DFT results

Formula & Functional & Lattice thermal conductivity in its best direction at 300 K by the Boltzmann equation in r2SCAN [W/(m K)] \\
\hline
wurtz-stannite Cu2MgSe4Si & r²SCAN+rVV10 & 3.75 \\